Computed values

Pb3Ti2SnO9 [Cm], -3% uniaxial strain along [001] | GGA-PBEsol | conduction-band effective mass: 1.27 m₀
Rb2CdTiO4 [I-4] | LDA | conduction-band effective mass: 0.61 m₀